{"compound": "Zr_Ru at the Σ3 (111)[1-10] STGB in CsCl-type RuAl", "system": "Ru substitutional site, 2.6 Å off the boundary plane, 1 solute/0.62 nm²", "method": "r2SCAN meta-GGA", "remark": "not checked against measurements", "segregation energy from a substitutional site in bulk RuAl (negative if bound) [eV]": -0.26}